Simulation summary

We ran a photovoltaic cell's simulation (drift-diffusion, with HSE06's gap and AMSET on r2SCAN's bands) on MgCd2Ge3P6 in I-42d (light: 520, lifetime: 1, gap: HSE06, bands: semilocal) and found that its monochromatic cell efficiency η at 520 nm is 55.9 %, its open-circuit voltage (VOC) at a laser wavelength of 520 nm is 1.55 V, its zero-bias spectral responsivity (SR) at a laser wavelength of 520 nm is 415 mA/W and its FF under 520 nm laser irradiation is 87 %.